| Compound | Space group | Theory | Formation energy [eV per atom] |
|---|---|---|---|
| CuGaO2 | Pna21 | r²SCAN | -1.34 |
| tetragonal GdMg₄Cu₂Au₂ | I4/mmm, No. 139 | r²SCAN | -0.33 |